Computed values

With r2SCAN on HSE06 geometries, we obtain for Hg replacing Hf in monoclinic hafnia (charge -1, spin 1/2, about C1 symmetry, nucleus: O with 2 Hf at 2.01 to 2.07 Å and 1 Hg at 2.12 Å, 2.69 Å from the atom with the most spin) a ¹⁷O quadrupole coupling constant of -5.43 MHz and a spin-up minus spin-down electron count in the atom's Voronoi cell of 0.201 electrons.
With r2SCAN+rVV10, we obtain for the etch step (*Ge)(*GeH)2Ge(CH3) + H2O(g) → (*Ge)(*GeH)Ge(CH3)(OH) + *GeH2 (H2O breaking the Ge-Ge chain bond) on Ge(110) with a monolayer of H (one on each outermost Ge atom) (A_cell = 1.36 nm²) a Δμ_⊥ per cell (initial surface → adsorbed products, outward positive) of -0.16 e Å.